Relaxed structures from a DFT study of a recoiling O atom in Si2N2O; sinoite structure, axes c < b < a, bonded to 2 Si, 200-atom cell at 0 K, towards that neighbour, 3° from pointing at a bonded neighbour, 84° from the c axis, on a line that passes 0.1 Å from the Si atom 1.6 Å ahead

They can include metastable forms, forms that only their symmetry keeps from distorting, and reference structures, such as a clean host or a free molecule. Many lattices were held, and may come from another functional. Learned potentials proposed many of the starting structures, and made any amorphous part.

A supercell after a recoil (80 N, 40 O and 80 Si atoms), relaxed in r2SCAN:
200
Lattice="8.8825 -5.4931 9.7056 -13.3237 2.7465 4.8528 0 -10.9861 -9.7056" pbc="T T T"
O -0.165 -9.792 -7.477
Si -1.745 -10.157 -7.231
N -2.131 -10.356 -5.575
O -4.652 -9.016 -5.564
N -2.549 -7.588 -5.589
N 1.5 -10.413 -5.421
O -0.01 -6.709 -5.137
Si 1.25 -12.067 -4.887
Si -1.612 -6.35 -4.883
Si -3.177 -9.134 -4.795
Si -6.134 -9.022 -4.84
Si 1.503 -9.877 -3.826
O -4.123 -10.306 -3.693
N 2.606 -8.767 -3.326
N -6.477 -8.871 -3.183
N -2.349 -8.794 -3.215
N -6.954 -6.124 -3.167
N -1.906 -6.115 -3.19
N -2.081 -11.758 -3.092
N 1.633 -11.654 -3.104
N -11.511 -8.873 -3.087
N -10.974 -6.146 -3.067
O -4.421 -7.093 -2.94
O 0.181 -9.676 -2.846
O 4.361 -12.435 -2.73
O -8.973 -9.76 -2.734
O -0.083 -4.189 -2.655
Si -2.914 -10.287 -2.635
Si 2.858 -12.873 -2.461
Si -2.879 -7.357 -2.527
Si -5.968 -7.396 -2.414
Si -7.352 -4.644 -2.418
Si -1.647 -4.601 -2.438
Si -7.374 -10.111 -2.334
Si -11.938 -7.378 -2.316
Si 0.588 -10.842 -1.799
N -2.839 -10.328 -0.85
N 2.485 -13.042 -0.751
O -0.423 -11.557 -0.752
N -2.645 -7.476 -0.774
N -5.993 -7.373 -0.78
N -2.015 -4.762 -0.754
N 6.18 -13.029 -0.725
N -7.145 -10.324 -0.745
N 1.815 -10.32 -0.688
N 2.428 -7.49 -0.749
N 1.822 -4.752 -0.721
N -7.079 -4.702 -0.717
N -10.634 -4.566 -0.695
N -2.596 -2.037 -0.748
O -0.102 -6.659 -0.289
O -8.716 -6.606 -0.282
O -4.542 -3.863 -0.262
O 4.335 -14.969 -0.245
O 4.287 -9.434 -0.237
O -0.096 -1.158 -0.186
Si -1.999 -11.704 -0.127
Si -7.036 -6.375 -0.065
Si 2.8 -14.603 0.042
Si 5.904 -14.54 0.009
Si 2.75 -9.007 0.004
Si -2.955 -8.902 0.025
Si -1.664 -6.256 0
Si 1.444 -6.249 0.024
Si -11.817 -3.478 0.003
Si -6.102 -3.496 -0.01
Si -2.973 -3.537 -0.001
Si -1.673 -0.8 0.024
Si 2.047 -11.74 0.16
Si -9.613 -5.456 0.337
N -2.069 -11.65 1.593
N 2.411 -14.38 1.69
N 6.232 -14.419 1.693
N -7.125 -11.684 1.709
N 6.829 -11.661 1.67
N -2.619 -8.891 1.663
N 2.33 -8.872 1.663
N -6.912 -6.172 1.655
N -1.976 -6.166 1.679
N 1.803 -6.133 1.691
N -6.49 -3.373 1.667
N -2.64 -3.425 1.683
N 2.411 -3.391 1.706
N -11.493 -3.341 1.703
N -2.053 -0.69 1.701
N -10.875 -0.631 1.708
N -7.092 -0.64 1.681
N 1.906 -11.65 1.778
O -8.988 -4.463 1.764
N -6.231 -8.98 1.867
O -4.579 -1.534 2.122
O -4.561 -12.511 2.193
O 4.35 -12.492 2.198
O -0.14 -9.859 2.161
O 4.301 -7.073 2.156
O -0.113 -4.261 2.187
O -4.48 -6.944 2.253
Si -3.01 -12.883 2.442
Si -1.713 -10.179 2.438
Si -7.309 -10.086 2.367
Si -6.034 -7.478 2.431
Si 2.742 -7.371 2.445
Si -7.308 -4.699 2.356
Si -1.678 -4.636 2.435
Si -6.137 -1.866 2.434
Si -3.028 -1.909 2.428
Si 5.926 -12.901 2.467
Si 1.438 -10.107 2.477
Si -2.958 -7.349 2.467
Si -10.618 -4.584 2.452
Si 1.453 -4.61 2.451
Si -11.859 -1.815 2.463
Si -7.424 0.871 2.455
Si 2.838 -12.941 2.558
N -2.62 -13.023 4.127
N 2.253 -13.016 4.127
N -2.101 -10.312 4.106
N 6.892 -10.301 4.095
N 1.788 -10.242 4.134
N -2.573 -7.577 4.121
N 6.246 -7.556 4.106
N -6.452 -7.474 4.146
N 2.411 -7.525 4.117
N -7.211 -4.753 4.063
N -2.075 -4.831 4.096
N 1.79 -4.782 4.124
N -2.77 -2.104 4.117
N 2.408 -2.088 4.13
N -6.49 -2.036 4.095
N -7.054 0.705 4.108
N -10.907 0.732 4.15
O 4.338 -9.425 4.579
O -0.098 -6.658 4.59
O -4.648 -4.009 4.598
O -8.985 -1.162 4.585
O -0.156 -12.07 4.715
O -4.574 -9.387 4.655
O 4.322 -4.053 4.677
O -0.296 -1.447 4.686
Si 5.916 -9.08 4.843
Si -6.17 -9.043 4.82
Si -7.442 -6.303 4.848
Si -6.202 -3.556 4.846
Si -3.08 -3.64 4.835
Si -1.728 -11.794 4.933
Si 1.43 -11.764 4.92
Si -3.017 -9.062 4.885
Si 2.785 -9.041 4.874
Si -1.663 -6.328 4.865
Si 1.461 -6.299 4.867
Si 2.808 -3.616 4.876
Si -1.844 -0.879 4.895
Si -10.529 -0.782 4.891
Si -7.409 -0.791 4.877
Si -11.861 1.955 4.919
N 2.438 -8.864 6.545
N 6.254 -8.901 6.526
N -7.088 -6.155 6.528
N -1.997 -6.194 6.546
N 6.879 -6.168 6.545
N 1.828 -6.125 6.54
N -2.661 -3.526 6.503
N -6.563 -3.41 6.512
N 2.382 -3.371 6.545
N -7.048 -0.652 6.519
N -2.601 -8.911 6.563
O -0.044 -9.832 6.932
O -4.549 -7.053 6.979
O 4.355 -7.002 7.034
O -0.115 -4.259 7.034
O -4.582 -1.718 7.072
Si -1.599 -10.107 7.286
Si -6.127 -7.405 7.252
Si -2.993 -7.384 7.287
Si 2.793 -7.351 7.286
Si 5.921 -7.376 7.28
Si -7.447 -4.651 7.29
Si -1.67 -4.679 7.286
Si 1.449 -4.62 7.292
Si -3.032 -2.061 7.271
Si -6.186 -1.9 7.301
Si -10.498 0.873 7.297
N -2.656 -2.132 8.95
N -2.669 -7.454 8.981
N 2.429 -7.471 8.963
N -2.013 -4.777 8.972
N 1.779 -4.753 8.973
N 6.861 -4.788 8.976
N -6.499 -2.079 8.972
O -0.114 -6.675 9.438
O -4.565 -3.989 9.469
Si -1.664 -6.274 9.727
Si 1.447 -6.284 9.713
Si -6.134 -3.568 9.712
Si -3.017 -3.611 9.748
Si -7.42 -0.759 9.694
N -2.643 -3.416 11.416
O -0.104 -4.226 11.904
Si -6.149 -1.879 12.135
Si -1.659 -4.604 12.179
